When Ag3ReCl8 (#21) is calculated with r2SCAN+rVV10, the minimum Re–Cl interatomic distance is 2.35 angstrom and the minimum Ag–Cl interatomic distance is 2.48 angstrom. We ran r2SCAN on CuTaS3 (#62) and found that its minimum Cu–S interatomic distance is 2.27 angstrom and its minimum Ta–S interatomic distance is 2.28 angstrom. We ran r2SCAN+U on Ba2Mn(PO4)2 (#14) and found that its minimum P–O interatomic distance is 1.52 angstrom, its minimum Mn–O interatomic distance is 2.13 angstrom and its minimum Ba–O interatomic distance is 2.68 angstrom. We ran r2SCAN on PdCuAsO (#129) and found that its minimum Cu–O interatomic distance is 1.98 angstrom and its minimum Pd–As interatomic distance is 2.46 angstrom. When LuHCl (#166) is calculated with r2SCAN+rVV10, the minimum Lu–H interatomic distance is 2.11 angstrom and the minimum Lu–Cl interatomic distance is 2.67 angstrom. We ran r2SCAN+rVV10 on Cs2SnI4Br2 (C2/m) and found that its minimum Sn–Br interatomic distance is 2.65 angstrom, its minimum Sn–I interatomic distance is 2.86 angstrom and its minimum Cs–Br interatomic distance is 3.87 angstrom. When AgGa5Te8 (#5) is calculated with r2SCAN+rVV10, the minimum Ga–Te interatomic distance is 2.57 angstrom and the minimum Ag–Te interatomic distance is 2.73 angstrom. We ran r2SCAN on CuIn3P2S2 (#115) and found that its minimum Cu–S interatomic distance is 2.34 angstrom, its minimum In–S interatomic distance is 2.52 angstrom and its minimum In–P interatomic distance is 2.53 angstrom. We ran r2SCAN on AgHg2BS4 (Pmn21) and found that its minimum B–S interatomic distance is 1.94 angstrom, its minimum Hg–S interatomic distance is 2.52 angstrom and its minimum Ag–S interatomic distance is 2.57 angstrom. When Ba4BiInO8 (#65) is calculated with r2SCAN, the minimum Bi–O interatomic distance is 2.09 angstrom, the minimum In–O interatomic distance is 2.14 angstrom and the minimum Ba–O interatomic distance is 2.56 angstrom. We ran r2SCAN on La3IrO7 (#63) and found that its minimum Ir–O interatomic distance is 1.97 angstrom and its minimum La–O interatomic distance is 2.32 angstrom. When Cs2LiInCl6 (#166) is calculated with r2SCAN+rVV10, the minimum In–Cl interatomic distance is 2.52 angstrom, the minimum Li–Cl interatomic distance is 2.53 angstrom and the minimum Cs–Cl interatomic distance is 3.63 angstrom. We ran r2SCAN on KLiSi2O5 (#4) and found that its minimum Si–O interatomic distance is 1.57 angstrom, its minimum Li–O interatomic distance is 1.89 angstrom and its minimum K–O interatomic distance is 2.73 angstrom. When Ag4GeP10 (#160) is calculated with r2SCAN, the first-neighbor distance r(P–P) is 2.16 angstrom, the minimum Ag–P interatomic distance is 2.42 angstrom and the minimum Ge–P interatomic distance is 2.62 angstrom. We ran r2SCAN on URh2B2C (#139) and found that its minimum B–C interatomic distance is 1.51 angstrom, its minimum Rh–B interatomic distance is 2.17 angstrom and its minimum U–C interatomic distance is 2.69 angstrom. When Cu2ZnSnTeSe3 (#8) is calculated with r2SCAN+rVV10, the minimum Cu–Se interatomic distance is 2.40 angstrom, the minimum Zn–Se interatomic distance is 2.46 angstrom, the minimum Cu–Te interatomic distance is 2.54 angstrom and the minimum Sn–Se interatomic distance is 2.58 angstrom. When Mg3SeS2 (Cc) is calculated with r2SCAN, the minimum Mg–S interatomic distance is 2.45 angstrom and the minimum Mg–Se interatomic distance is 2.55 angstrom. When Mg2HfO4 (#227) is calculated with r2SCAN, the minimum Hf–O interatomic distance is 1.96 angstrom and the minimum Mg–O interatomic distance is 2.09 angstrom. We ran r2SCAN+U on BaMn2(PO4)2 (#148) and found that its minimum P–O interatomic distance is 1.51 angstrom, its minimum Mn–O interatomic distance is 2.14 angstrom and its minimum Ba–O interatomic distance is 2.92 angstrom. When Ca3ZnCoO6 (#15) is calculated with r2SCAN+U, the minimum Co–O interatomic distance is 1.87 angstrom, the minimum Zn–O interatomic distance is 2.10 angstrom and the minimum Ca–O interatomic distance is 2.36 angstrom. We ran r2SCAN+U on SmCrTeO6 (#163) and found that its minimum Te–O interatomic distance is 1.93 angstrom, its minimum Cr–O interatomic distance is 1.99 angstrom and its minimum Sm–O interatomic distance is 2.36 angstrom. We ran r2SCAN+rVV10 on silver tetrachloroaurate (AgAuCl4) (#15) and found that its minimum Au–Cl interatomic distance is 2.31 angstrom and its minimum Ag–Cl interatomic distance is 2.68 angstrom. We ran r2SCAN+rVV10 on ordered Mg0.8Zn0.2Se (#160) and found that its minimum Zn–Se interatomic distance is 2.45 angstrom and its minimum Mg–Se interatomic distance is 2.55 angstrom. When rutile chromium dioxide is calculated with r2SCAN+U, the minimum Cr–O interatomic distance is 1.89 angstrom.